First-principles data

LaFe2PN (Cmcm, no. 63), (100) facet, thickness t = 3.7 Å / r2SCAN+rVV10 / electronic DOS in a window of about ±0.2 eV centered on the Fermi energy: 0.657 states/eV per atom
Fe3Co2Pt (P-3m1), (10-10) surface, 14.0 Å film / WC / electronic DOS in a window of about ±0.2 eV centered on the Fermi energy: 0.844 states/eV per atom / degree of spin polarisation around EF: -56.46 % / largest atomic spin magnetic moment: 2.851 μ_B
Ir3Rh2 (I4/mmm, no. 139), (110) facet, thickness t = 3.8 Å / DFT-r2SCAN / electronic DOS in a window of about ±0.2 eV centered on the Fermi energy: 1.829 states/eV per atom
Pd2CuIn (I4/mmm, no. 139), (100) facet, thickness t = 8.1 Å / vdW-DF3-opt1 / electronic DOS in a window of about ±0.2 eV centered on the Fermi energy: 0.423 states/eV per atom
SrAu6Si (R-3m, no. 166), (11-20) facet, thickness t = 10.1 Å / DFT-PBEsol / electronic DOS in a window of about ±0.2 eV centered on the Fermi energy: 0.299 states/eV per atom
Sc2SnN (R-3m, no. 166), (11-20) facet, thickness t = 9.8 Å / DFT-HSE06 / electronic DOS in a window of about ±0.2 eV centered on the Fermi energy: 0.379 states/eV per atom
BaPt2In (R-3m), (11-20) surface, 4.6 Å film / DFT-r2SCAN / electronic DOS in a window of about ±0.2 eV centered on the Fermi energy: 0.404 states/eV per atom
CaAuZn2, (010) film, about 10 Å thick (on the ordered crystal's own axes), with Sr for the outermost Ca / WC / electronic DOS in a window of about ±0.2 eV centered on the Fermi energy: 0.579 states/eV per atom
PdAu3Cu2In3 (P-62m, no. 189), (10-10) facet, thickness t = 6.6 Å / r2SCAN+SOC / electronic DOS in a window of about ±0.2 eV centered on the Fermi energy: 0.391 states/eV per atom
BaNiSn2 (R-3m, no. 166), (11-20) facet, thickness t = 8.7 Å / DFT-HSE06 (remark: doubtful) / electronic DOS in a window of about ±0.2 eV centered on the Fermi energy: 0.409 states/eV per atom
Heusler MnPd2In / AM05 / electronic DOS in a window of about ±0.2 eV centered on the Fermi energy: 0.481 states/eV per atom / average band velocity magnitude at EF: 7.072 10⁵ m/s / degree of spin polarisation around EF: -23.49 % / largest atomic spin magnetic moment: 3.903 μ_B; vs experiment: ordered moment 4.3 μB (cubic, for Mn, 4.2 K)
MgSc3Pd2 (P4/mmm, no. 123), (110) facet, thickness t = 4.7 Å / DFT-r2SCAN / electronic DOS in a window of about ±0.2 eV centered on the Fermi energy: 0.954 states/eV per atom
AgInSn (F-43m, no. 216) / WC / electronic DOS in a window of about ±0.2 eV centered on the Fermi energy: 0.399 states/eV per atom / average band velocity magnitude at EF: 11.87 10⁵ m/s / GH: 12.46 GPa / modulus of elasticity (Hill average): 35.05 GPa / C11: 78.37 GPa / C12: 54.86 GPa
MoRu6 (C2/m, no. 12) / DFT-HSE06 / electronic DOS in a window of about ±0.2 eV centered on the Fermi energy: 0.811 states/eV per atom
Y2RhZn6 (P-3m1, no. 164), (11-20) facet, thickness t = 11.1 Å / DFT (LDA) / electronic DOS in a window of about ±0.2 eV centered on the Fermi energy: 0.627 states/eV per atom
Ti2NbIn (Fm-3m, no. 225), (110) facet, thickness t = 9.2 Å / DFT (LDA) / electronic DOS in a window of about ±0.2 eV centered on the Fermi energy: 1.258 states/eV per atom
Pt3Ga (I4/mcm, no. 140), (101) facet, thickness t = 9.0 Å / DFT-PBEsol / electronic DOS in a window of about ±0.2 eV centered on the Fermi energy: 0.740 states/eV per atom
Mg2YIn3 (Cmmm, no. 65), (100) facet, thickness t = 4.5 Å / DFT-HSE06 (remark: doubtful) / electronic DOS in a window of about ±0.2 eV centered on the Fermi energy: 0.601 states/eV per atom
MgHf4Zn (P4/mmm, no. 123), (101) facet, thickness t = 12.2 Å / vdW-DF-cx / electronic DOS in a window of about ±0.2 eV centered on the Fermi energy: 0.884 states/eV per atom
MgTaRh2 (I4/mmm, no. 139) / DFT-r2SCAN / electronic DOS in a window of about ±0.2 eV centered on the Fermi energy: 0.344 states/eV per atom / average band velocity magnitude at EF: 5.689 10⁵ m/s
Zr2MoN3 (C2/m), (100) surface, 5.7 Å film / BEEF-vdW / electronic DOS in a window of about ±0.2 eV centered on the Fermi energy: 0.353 states/eV per atom
TiTaSn, (001) thin film, approximately 7 Å thick / DFT-r2SCAN / electronic DOS in a window of about ±0.2 eV centered on the Fermi energy: 0.713 states/eV per atom
TiPd2, (001) thin film, ca. 9 Å thick, outermost palladium exchanged for platinum / DFT-PBEsol / electronic DOS in a window of about ±0.2 eV centered on the Fermi energy: 1.099 states/eV per atom
Hf2ZrIrN (Cmcm), (110) surface, 9.3 Å film / DFT-PBEsol / electronic DOS in a window of about ±0.2 eV centered on the Fermi energy: 0.750 states/eV per atom
SrNiCuSi (R3m, no. 160), (11-20) facet, thickness t = 6.1 Å / DFT-PBEsol / electronic DOS in a window of about ±0.2 eV centered on the Fermi energy: 0.766 states/eV per atom
Ru2Si, (010) film, about 8 Å thick, with Co for the outermost Ru / DFT-PBEsol / electronic DOS in a window of about ±0.2 eV centered on the Fermi energy: 1.053 states/eV per atom / degree of spin polarisation around EF: -29.79 % / largest atomic spin magnetic moment: 1.197 μ_B
HoRu2Si2 (I4/mmm) / optPBE-vdW / electronic DOS in a window of about ±0.2 eV centered on the Fermi energy: 1.053 states/eV per atom / degree of spin polarisation around EF: -49.82 % / largest atomic spin magnetic moment: 3.592 μ_B; vs experiment: ordered moment 9.25 μB (for Ho)
Cr4Ru (I4/m), (100) surface, 12.8 Å film / rev-vdW-DF2 / electronic DOS in a window of about ±0.2 eV centered on the Fermi energy: 1.160 states/eV per atom
SrAu2Al2 (P4/nmm, no. 129), (100) facet, thickness t = 8.9 Å / DFT-HSE06 / electronic DOS in a window of about ±0.2 eV centered on the Fermi energy: 0.367 states/eV per atom
Y3Au5 (P-62m, no. 189), (10-10) facet, thickness t = 6.3 Å / DFT-PBEsol / electronic DOS in a window of about ±0.2 eV centered on the Fermi energy: 0.692 states/eV per atom
Mo2CoNi2Si4 (P-3m1, no. 164), (10-10) facet, thickness t = 9.8 Å / HSEsol / electronic DOS in a window of about ±0.2 eV centered on the Fermi energy: 0.443 states/eV per atom
WPtAu (P4/nmm), (100) surface, 9.7 Å film / DFT-PBEsol / electronic DOS in a window of about ±0.2 eV centered on the Fermi energy: 0.578 states/eV per atom